DFT results

| formula | space group | method | remark | electron mean free path in the a direction at 295 K, as the ρλ product over the electron-phonon resistivity [nm] | phonon-limited electron mean free path at 295 K along the c axis, calculated as ρλ divided by the phonon-limited resistivity [nm] | current-weighted electron mean free path along the a axis at 295 K [nm] | current-weighted electron mean free path along the c axis at 295 K [nm] |
|---|---|---|---|---|---|---|---|
| rhombohedral Ca₂GePd₃ | R3̄m, no. 166 | PBEsol + Boltzmann transport | the same calculation in r2SCAN missed its lab check | 14.8 | 15.5 | 16.3 | 16.5 |